## Fm-3m PbTe(100) on Fm-3m PbS(100)
r2SCAN+rVV10 results
ideal work of separation (W_sep): 0.438 J m⁻²
shortest distance across the interface: 3.32 Å
interfacial dipole: 0.176 eV

## rhombohedral La₄Ti₃O₁₂(0001) with a hexagonal MoS₂(0001) overlayer
r2SCAN+rVV10 results
ideal work of separation (W_sep): 0.496 J m⁻²
shortest distance across the interface: 3.20 Å
interfacial dipole: 0.321 eV

## cubic In₂O₃(100) with a monoclinic La₂SiO₅(100) overlayer
r2SCAN+rVV10 results
ideal work of separation (W_sep): 1.87 J m⁻²
shortest distance across the interface: 2.05 Å
interfacial dipole: -2.14 eV

## cubic BeTe(110) with a cubic FeCo(110) overlayer
r2SCAN+rVV10 results
remark: this method failed a lab check: work of separation
ideal work of separation (W_sep): 1.81 J m⁻²

## P63/mmc Co(0001) on P-6m2 TaN(10-10)
r2SCAN+rVV10 results
ideal work of separation (W_sep): 2.73 J m⁻²
shortest distance across the interface: 1.93 Å
work function difference (Co minus TaN): -0.241 eV

## hexagonal CaP(10-10) with a cubic LiBr(100) overlayer
r2SCAN+rVV10 results
ideal work of separation (W_sep): 0.792 J m⁻²
shortest distance across the interface: 2.38 Å
interfacial dipole: 0.0864 eV

## Fe(110) on a SnO₂(110) (rutile type) substrate
r2SCAN+rVV10 results
remark: this method failed a lab check: a work of adhesion's change between two substrates
separation work: 2.40 J m⁻²
min(W_sep, 2γ_metal): 2.40 J m⁻²
Young–Dupré contact angle: 99.0 degrees

## hexagonal ZnS(0001)B with a cubic ZnSe(111)A overlayer, fit 2
r2SCAN+rVV10 results
ideal work of separation (W_sep): 1.99 J m⁻²
shortest distance across the interface: 2.32 Å
interfacial dipole: -0.455 eV

## cubic GaAs(110) with a cubic SrZrO₃(110) overlayer
r2SCAN+rVV10 results
ideal work of separation (W_sep): 1.36 J m⁻²
shortest distance across the interface: 1.89 Å
interfacial dipole: -0.981 eV

## cubic BeSe(110) with a hexagonal CdS(11-20) overlayer
r2SCAN+rVV10 results
ideal work of separation (W_sep): 0.236 J m⁻²
shortest distance across the interface: 2.19 Å
interfacial dipole: -0.428 eV

## tetragonal In(101) with a hexagonal NbB₂(10-11) overlayer
r2SCAN+rVV10 results
ideal work of separation (W_sep): 1.69 J m⁻²
shortest distance across the interface: 2.41 Å
work function difference (NbB₂ minus In): 0.413 eV

## cubic NaBr(100) with a cubic Cu(111) overlayer, fit 2
r2SCAN+rVV10 results
remark: this method failed a lab check: work of separation
ideal work of separation (W_sep): 0.428 J m⁻²

## R-3c Ni3C(10-14) on F-43m AlSb(100)
r2SCAN+rVV10 results
remark: this method failed a lab check: work of separation
ideal work of separation (W_sep): 3.58 J m⁻²

## cubic ThN(100) with a hexagonal MoN(10-10) overlayer
r2SCAN+rVV10 results
ideal work of separation (W_sep): 2.80 J m⁻²
shortest distance across the interface: 2.39 Å
work function difference (MoN minus ThN): 2.02 eV

## monoclinic NdS₂(100) with a cubic NaCl(100) overlayer
r2SCAN+rVV10 results
ideal work of separation (W_sep): 0.742 J m⁻²
shortest distance across the interface: 2.68 Å
interfacial dipole: -1.67 eV

## rhombohedral LaAlO₃(10-14) with a cubic Si(110) overlayer
r2SCAN+rVV10 results
ideal work of separation (W_sep): 2.07 J m⁻²
shortest distance across the interface: 1.75 Å
interfacial dipole: 2.46 eV

## P42/mnm TiO2(110) on F-43m BN(110)
r2SCAN+rVV10 results
ideal work of separation (W_sep): 0.377 J m⁻²
shortest distance across the interface: 1.51 Å
interfacial dipole: -0.848 eV

## P-6m2 TaN(10-11) on P63/mmc Ti2AlC(0001)
r2SCAN+rVV10 results
ideal work of separation (W_sep): 4.30 J m⁻²
shortest distance across the interface: 2.62 Å
work function difference (TaN minus Ti₂AlC): -0.180 eV

## hexagonal BN(0001) with a hexagonal YSi₂(10-10) overlayer
r2SCAN+rVV10 results
remark: this method failed a lab check: work of separation
ideal work of separation (W_sep): 0.314 J m⁻²

## tetragonal AuI(001) with a tetragonal ZnF₂(100) overlayer, fit 2
r2SCAN+rVV10 results
ideal work of separation (W_sep): 0.160 J m⁻²
shortest distance across the interface: 3.01 Å
interfacial dipole: 0.107 eV

## tetragonal CdSiAs₂(101) with a cubic SrF₂(110) overlayer
r2SCAN+rVV10 results
ideal work of separation (W_sep): 0.391 J m⁻²
shortest distance across the interface: 2.21 Å
interfacial dipole: -1.27 eV

## tetragonal AgInSe₂(110) with a cubic NaBr(110) overlayer
r2SCAN+rVV10 results
ideal work of separation (W_sep): 0.535 J m⁻²
shortest distance across the interface: 2.73 Å
interfacial dipole: -0.876 eV

## hexagonal PtSn(10-10) with a cubic Rh(100) overlayer
r2SCAN+rVV10 results
ideal work of separation (W_sep): 3.21 J m⁻²
shortest distance across the interface: 2.56 Å
work function difference (Rh minus PtSn): 0.639 eV

## orthorhombic PdSe₂(001) with a cubic GaAs(110) overlayer
r2SCAN+rVV10 results
ideal work of separation (W_sep): 0.370 J m⁻²
shortest distance across the interface: 2.88 Å
interfacial dipole: 0.209 eV